Simulation summary

## rutile cell of 16 TiO2 formula units in which 1 Ga and 1 Sb occupy Ti sites, lowest-total-energy arrangement found, relaxed lattice and positions, Fmm2
r2SCAN+rVV10 results
remark: not checked against measurements
max. O displacement from ideal site: 0.03 Å